Calculated properties

K3OI (Pm-3m), I vacancy | r²SCAN+rVV10 with HSE06 band edges | emission width at 300 K (electron capture at charge +1): 0.45 eV
Ca2AlSbO6 (P2_1/c, No. 14), (001) surface plane, top layer Ca2O2, then 2 O, from the bulk band edges | HSE06 | electron affinity: 0.39 eV
bulk 2H-MoS2, vacancy-mediated Cl diffusion on the S sublattice, singly positive | RPA+ on r²SCAN's orbitals (remark: In r2SCAN, at the highest saddle, a mostly empty level lies below the host's valence edge, so the defect may not quite hold this charge there; this method missed its lab check) | migration barrier (within the (0 0 1) plane): 2.93 eV
ScAlO3 perovskite, O vacancy hopping, ion charge: -2, path: the easiest | HSE06 on a learned potential's paths | migration barrier: 0.82 eV
olivine Mn2GeS4, (010) surface plane, top layer MnGeS2, then S, from the bulk band edges | r2SCAN | electron affinity: 4.31 eV
GaAlO3 (R32, No. 155), Ga-site Mg | DD-RSH-CAM (remark: further charges may be stable) | transition level above valence band (+1/0): 1.58 eV | transition level below conduction band (+1/0): 6.09 eV | transition level above valence band (0/-1): 1.99 eV | transition level below conduction band (0/-1): 5.68 eV
wurtzite ZnSe (P63mc), Co on Zn's site, in the growth that favours it most | r²SCAN with HSE06 band edges | formation energy with Fermi level in mid gap: 0.04 eV
cubic CsGeBr3, (310) surface plane, top layer a half-occupied layer of Br, then CsGeBr, from the bulk band edges | r²SCAN+rVV10 | ionization energy: 4.30 eV
Sn2O(CN2) (Pccn, No. 56), (001) surface plane, top layer a half-occupied layer of O, then N, from the bulk band edges | HSE06 | electron affinity: 3.62 eV
Zn3Te2Se (Cc, No. 9), (13-3) surface plane, top layer a half-occupied layer of Zn, then Zn, from the bulk band edges | r²SCAN+rVV10 | ionization energy: 5.42 eV
Bi2MgS4 (C2/m, No. 12), Bi vacancy defect, 4i site at (0.35, 0, 0.14), under the growth conditions most favorable for the defect | r²SCAN with HSE06 band edges | formation energy with Fermi level in mid gap: 0.97 eV
tetragonal Sr2MgMoO6, interstitial H | r²SCAN with HSE06 band edges (remark: further charges may be stable) | emission width at 300 K (hole capture at charge 0): 0.65 eV